First-principles data

crystal	space group	theory	result
AlAgMg6	I4/mmm, No. 139	r2SCAN meta-GGA	nearest-neighbour Mg–Ag distance 2.91 Å; nearest-neighbour Mg–Al distance 2.91 Å; d_NN(Mg–Mg) 3.13 Å
Pd5CoAs	P4/mmm, No. 123	r2SCAN meta-GGA	nearest-neighbour Pd–As distance 2.49 Å; nearest-neighbour Co–Pd distance 2.75 Å; d_NN(Pd–Pd) 2.75 Å